hybrid DFT (HSE06) predicts that the point defect Mg(i) in ordered GeSe0.25S0.75 in P-1 (alloy with an ordered atomic arrangement) (remark: the guest may have taken a host atom's site) has a distance between Mg and its nearest neighbor S in the 0 charge state of 2.45 Å.